{"formula": "Li₅CoSeO₂", "sg": "P4/mmm", "xc": "DD-r2SCANH", "magnetic moment [μB per atom]": 0.2}
{"formula": "TiIr", "sg": "Pmma", "xc": "r²SCAN", "reflectance at 589 nm [%]": 56.81, "refractive index at 193 nm": 1.102}
{"formula": "BeCd6S7", "sg": "R3", "xc": "GGA-PBEsol", "volume [Å³ per atom]": 23}
{"formula": "LaF₃", "sg": "P6₃/m", "xc": "GGA-PBEsol", "elastic constant C33 [GPa]": 146.1, "elastic constant C44 [GPa]": 34.94, "Poisson's ratio (Hill average)": 0.316, "longitudinal speed of sound in a polycrystal [km/s]": 4.091, "transverse speed of sound in a polycrystal [km/s]": 2.122, "elastic Debye temperature [K]": 279.8, "measured": "LaF3 (P-3c1): Poisson's ratio 0.32; LaF3 (hexagonal, P-3c1): Debye temperature 392 K"}